Simulation summary

| Crystal | Space group | Method | Wavelength at the reflectance minimum [nm] | Reflectivity at the dip [%] |
|---|---|---|---|---|
| LaTiPt$_2$Zn | I$\bar{4}$m2 | r²SCAN | 420 | 42 |
| Sr$_2$MgAu$_2$Zn | Ibam | r²SCAN | 610 | 58 |
| Sc$_2$HgTl | Fm$\bar{3}$m | r²SCAN | 690 | 50 |
| Y$_6$Mg$_{23}$Si | Fm$\bar{3}$m | r²SCAN | 700 | 61 |
| ordered LaSb$_{0.5}$P$_{0.5}$ | R$\bar{3}$m | r2SCAN+rVV10 | 570 | 30 |
| Ti$_6$AuSb$_2$ | P$\bar{6}$2m | r²SCAN | 550 | 49 |
| Y$_2$RuCu | P4/mmm | r²SCAN | 390 | 34 |
| La$_3$Pt$_7$Si$_4$ | C2/m | r²SCAN | 660 | 45 |